According to PBEsol, the (1 1 0) surface plane of MoTa (I4/mmm, no. 139) (film thickness 14.4 Å) has a density of states within about 0.2 eV of the Fermi level of 0.908 states/eV per atom.
At the r2SCAN level, the (1 0 0) surface plane of Hf$_{3}$P (I$\bar{4}$, no. 82) (film thickness 10.6 Å) shows a density of states within about 0.2 eV of the Fermi level of 0.719 states/eV per atom.
According to vdW-DF-C09, the (1 0 1) surface plane of CuAg$_{4}$ (I4/m, no. 87) (film thickness 10.0 Å) (remark: doubtful) has a density of states within about 0.2 eV of the Fermi level of 0.319 states/eV per atom.
At the HSE06 level, the (10$\bar{1}$0) surface plane of Pt$_{2}$SrGe (P6$_{3}$/mmc, no. 194) (film thickness 11.3 Å) shows a density of states within about 0.2 eV of the Fermi level of 0.309 states/eV per atom.
At the PBEsol+D3(BJ) level, SnAsTe$_{3}$ (P2$_{1}$/m, no. 11) shows a density of states within about 0.2 eV of the Fermi level of 0.426 states/eV per atom.
At the TM level, a sheet of NbS2 (R3m) (2 layers) shows a density of states within about 0.2 eV of the Fermi level of 0.626 states/eV per atom.
According to r2SCAN, the (1 1 0) surface plane of Ir$_{4}$Mg (I4/m, no. 87) (film thickness 12.9 Å) has a density of states within about 0.2 eV of the Fermi level of 0.767 states/eV per atom.
According to optPBE-vdW, the (1 0 1) surface plane of Zn$_{4}$AgSr$_{5}$ (P4/mmm, no. 123) (film thickness 11.2 Å) has a density of states within about 0.2 eV of the Fermi level of 0.735 states/eV per atom.
According to HSE06, RuMoGe (P$\bar{6}$m2, no. 187) has a density of states within about 0.2 eV of the Fermi level of 0.282 states/eV per atom and a mean Fermi velocity of 6.306 10⁵ m/s.
According to HLE17, the (1 0 1) surface plane of Y$_{2}$CaAs$_{2}$ (P4/mbm, no. 127) (film thickness 10.5 Å) has a density of states within about 0.2 eV of the Fermi level of 0.470 states/eV per atom.
According to PBEsol, the (11$\bar{2}$0) surface plane of Pd$_{7}$Pt$_{2}$ (P$\bar{3}$1m, no. 162) (film thickness 9.5 Å) has a density of states within about 0.2 eV of the Fermi level of 1.974 states/eV per atom.
At the PBEsol level, InMo$_{4}$GeC$_{2}$ (P$\bar{6}$m2, no. 187) shows a density of states within about 0.2 eV of the Fermi level of 0.518 states/eV per atom, a shear modulus (Hill average) of 95.55 GPa, a Young's modulus (Hill average) of 248.7 GPa, an elastic constant C11 of 318.0 GPa, an elastic constant C12 of 126.2 GPa and an elastic constant C13 of 165.4 GPa.
According to SG4, the (1 0 0) surface plane of Sc$_{2}$Ca$_{2}$Sb$_{2}$P (I4/mmm, no. 139) (film thickness 4.8 Å) has a density of states within about 0.2 eV of the Fermi level of 0.832 states/eV per atom.
At the r2SCAN-L level, Au$_{2}$Y$_{3}$Ge$_{4}$ (C2/m, no. 12) shows a density of states within about 0.2 eV of the Fermi level of 0.394 states/eV per atom.
At the HSE03 level, the (0001) surface plane of Co$_{3}$Ta (P6$_{3}$/mmc, no. 194) (film thickness 6.2 Å) shows a density of states within about 0.2 eV of the Fermi level of 0.255 states/eV per atom, a spin polarisation near the Fermi level of -43.29 % and a largest spin moment on one atom of 1.631 μB.
According to r2SCAN+D4, the (1 0 0) surface plane of In$_{8}$Sr (I4/mmm, no. 139) (film thickness 9.8 Å) (remark: doubtful: the cells may differ in a second way, such as a distortion that only some of them made, so their differences needn't come from the stated change) has a density of states within about 0.2 eV of the Fermi level of 0.466 states/eV per atom.